Calculated properties

[ωB97M-V//ωB97X-D3(BJ)] gas-phase reaction Ru(C2H5)Cp(CO)2 + Si(NH2)4 → Ru(NHSi(NH2)3)(C2H5)(CO)2 + CpH, second reactant: a molecular model of an amino group; surface modeled: silicon nitride (remark: not checked against measurements; the saddle lies below the separated products; another of the model's groups binds in the highest saddle, which may lie too low): activation enthalpy at 298 K (from separated reactants, singlet path) = 100.7 kJ/mol